## C4H7InO5 (#63)
r2SCAN+rVV10 results
ΔE(VB1–VB2): 0.02 eV

## PbErCuS3 (#63)
r²SCAN results
ΔE(VB1–VB2): 0.00 eV

## RbSmP4O12 (#15)
r²SCAN results
ΔE(VB1–VB2): 0.00 eV

## C15H12O4 (P21)
r2SCAN+rVV10 results
ΔE(VB1–VB2): 0.00 eV

## C9H12N4S2 (#43)
r2SCAN+rVV10 results
ΔE(VB1–VB2): 0.00 eV

## CaMgRuH6 (#216)
r²SCAN results
ΔE(VB1–VB2): 0.00 eV

## Hg2SiSe4 (#82)
r2SCAN+rVV10 results
ΔE(VB1–VB2): 0.00 eV

## CuInS2 (R3m)
r²SCAN results
ΔE(VB1–VB2): 0.00 eV

## Rb6CaO4 (P63mc)
r²SCAN results
ΔE(VB1–VB2): 0.08 eV

## beta-Li2SO4 (#14)
r²SCAN results
ΔE(VB1–VB2): 0.00 eV

## Rb2TlGa3F12 (#166)
r²SCAN results
ΔE(VB1–VB2): 1.78 eV

## Rb2ScSi4O10F (P21/m)
r²SCAN results
ΔE(VB1–VB2): 0.00 eV